formula; system; functional; remark; ⁶⁷Zn Fermi contact coupling constant [MHz]; principal ⁶⁷Zn hyperfine coupling constant of smallest magnitude [MHz]; intermediate-magnitude principal value of the ⁶⁷Zn hyperfine tensor [MHz]; largest-magnitude principal value of the ⁶⁷Zn hyperfine tensor [MHz]
Ga-Zn-O in the amorphous phase (Ga:Zn at. ratio 1:1); "Zn atom (neighbours O at 1.90, 1.95 and 2.04 Å; nearest metal Ga at 2.68 Å; 2.38 Å from the defect) at an O vacancy (charge +1; the missing O was bonded to 2 Ga and 1 Zn; nearest metals Ga at 1.6 Å, Ga at 2.0 Å, Zn at 2.4 Å, Zn at 3.1 Å and Zn at 3.2 Å)"; LAK on r2SCAN geometries; "not checked against measurements; a learned potential made the glass; the isotropic part lacks core polarization; this form is never the stable one in HSE06"; 130; 116; 120; 154
In-Ga-Zn oxide (amorphous, 1:1:4 metal atomic ratio); "Zn atom (neighbours O at 1.89, 1.92 and 2.05 Å; nearest metal Ga at 2.87 Å; 2.05 Å from the defect) at an O vacancy with one H 2.5 Å away (charge 0; as H on metal; the missing O was bonded to 1 In, 1 Ga and 2 Zn; the metals nearest to the vacant site are Ga at 1.8 Å, Zn at 2.1 Å, In at 2.4 Å, Zn at 2.5 Å and Ga at 3.3 Å)"; r²SCAN; "not checked against measurements; a learned potential made the glass; the isotropic part lacks core polarization; this form is never the stable one in HSE06"; 55.7; 46.3; 50.9; 70.0